[r2SCAN+rVV10] La5InSe4 (I4/m, No. 87): formation energy from the elements = -1.9 eV/atom
[DFT (r2SCAN)] CoPt2(0001) surface (P-3m1, No. 164): workfunction = 5.0 eV